Simulation summary

1. IrAl (P3m1, no. 156), (0001) in-plane biaxial strain of -2%: GGA-PBE density of states within about 0.2 eV of the Fermi level 0.564 states/eV per atom, energy relative to the unstrained cell 13.71 meV/atom, mean in-plane stress, positive in tension -8.064 GPa
2. TaNb5C6 (P-6, no. 174), (0001) in-plane biaxial strain of +2%: RPBE density of states within about 0.4 eV of the Fermi level 0.537 states/eV per atom